Computed values

Calculations on CH3NH(a) → CH2NH(a) + H(a) on the Ru(10-11) facet with RPBE//rev-vdW-DF2 (remark: not checked against measurements) yield a reaction energy relative to isolated adsorbed species, without coadsorbate interactions of -0.23 eV.